First-principles data

PBE+U predicts that Ag8CrO6 (P63cm) has a magnetic moment per atom of 0.10 μB per atom.

DFT (PBEsol) gives wurtzite InP (P63mc) a Debye characteristic temperature from elastic data of 293.6 K. In the lab, InP (zincblende, F-43m) shows a Debye temperature of 321 K (0 K).